[PBE+D3(BJ)] Hf2S2SeTe [Pm, no. 6]: average Hf-site bond length (6 nearest neighbors) = 2.673 angstrom
[rev-vdW-DF2] HfPtSSe3 [Pm]: average Hf-site bond length (6 nearest neighbors) = 2.641 angstrom
[DFT (PBE)] GeHf3O8 [C2/m, no. 12]: average Hf-site bond length (6 nearest neighbors) = 2.090 angstrom
[r2SCAN meta-GGA] Hf2Ta3C5 [C2/m]: average Hf-site bond length (6 nearest neighbors) = 2.274 angstrom